Simulation summary

compound	case	method	remark	result
(101) surface of α-cristobalite SiO$_{2}$ with 4.9 Q³ silanols/nm²	band of the O-H stretch of weakly hydrogen-bonded OH bonded to Si (the lower in wavenumber of 2 such; one mode per cell) at the reacting site before the step O-MoCl4* + H2O → O-MoCl3(OH)* + HCl (earlier: MoCl5 binds at O-H and loses Cl as HCl), supercell cross-section 1.6 nm²	r2SCAN+rVV10	not checked against measurements	IR intensity per cell with the field normal to the surface 120 km/mol
Si(110) slab with H atoms on the remaining surface sites	band of the umbrella of SiH3 bonded to Ge (2 modes per cell) at the reacting site after the step Si2H6(g) → SiH3* + SiH3* (at two bonded surface atoms (bare Ge and bare Ge)), supercell cross-section 1.3 nm²	DFT (PBEsol)	not checked against measurements; the product may have lower forms; rough, from few k-points	total in-plane IR intensity per cell (both components added) 360 km/mol
β-phase Si$_{3}$N$_{4}$ (0001) surface with areal densities of 6.0 NH$_{2}$/nm² and 6.0 NH/nm²	band of the symmetric N-C stretch of CH3 bonded to N (mixed with the rock of CH3 bonded to N; one mode per cell) at the reacting site after the step N-H* + SiMe3(NMe2) → N-SiMe2(NMe2)* + CH4, supercell cross-section 1.5 nm²	DFT (PBEsol)	not checked against measurements; the product may have lower forms; rough, from few k-points	total in-plane IR intensity per cell (both components added) 120 km/mol